r²SCAN+rVV10 predicts that a surface Si atom (bonded to 3 Si, and to Hf of the adsorbate; 0.2 Å below the adsorbate-free surface's top heavy atom) beside intact adsorbed HfCp(NMe2)3 on p(2×2) asymmetric-dimer reconstruction of clean Si(100) (coverage 0.85 per nm²) (remark: partly dissociated, with a bond stretched by over 18%) has a minimum bond distance r_min(Si–Si) of 2.33 Å, a longest Si–Si bond of 2.41 Å and a Si–Hf bond length to the adsorbate of 2.98 Å. r²SCAN+rVV10 predicts that a surface Si atom (bonded to 2 Si and 4 Ti; 0.1 Å below the surface's top heavy atom; one of 16 alike) of bare TiSi2 (001) substrate (C54 phase) (remark: the thin slab distorts; the surface is metastable, as it has a lower form) has a minimum bond distance r_min(Si–Si) of 2.43 Å, a longest Si–Si bond of 2.51 Å, a shortest Si–Ti bond of 2.58 Å and a length of the longest silicon–titanium bond of 2.86 Å.